We ran r²SCAN+rVV10 on PtBi4 in I41/a and found that its shortest Pt–Bi distance is 2.91 angstrom.
We ran r2SCAN on Na₃SbO₃ in I4̄3m and found that its stiffness matrix element C11 is 90.6 GPa, its stiffness matrix element C12 is 23.2 GPa and its stiffness matrix element C44 is 32.2 GPa.